DFT-r2SCAN run on Ir (Fm-3m, cubic), S_{i} center (remark: not checked against measurements) finished: relative formation energy of S (most stable site = 0) = 2.47 eV
RPBE run on RuAl (Pm-3m), S on Al's site (remark: not checked against measurements) finished: relative formation energy of S (most stable site = 0) under extreme Ru-rich conditions, at which a native defect forms at no energy cost = 0.00 eV, relative formation energy of S (most stable site = 0) under extreme Al-rich conditions, at which a native defect forms at no energy cost = 0.04 eV, E_f − E_f,min for S sites at mid-range chemical potentials = 0.00 eV
DFT-r2SCAN run on CoSi2 (Fm-3m, cubic), S_{Co} center (remark: not checked against measurements) finished: relative formation energy of S (most stable site = 0) under extreme Co-rich conditions, at which a native defect forms at no energy cost = 0.72 eV, relative formation energy of S (most stable site = 0) under extreme Si-rich conditions, at which a native defect forms at no energy cost = 0.00 eV, E_f − E_f,min for S sites at mid-range chemical potentials = 0.01 eV
RPBE run on Nb (Im-3m, cubic), S_{i} center (remark: not checked against measurements) finished: relative formation energy of S (most stable site = 0) = 0.00 eV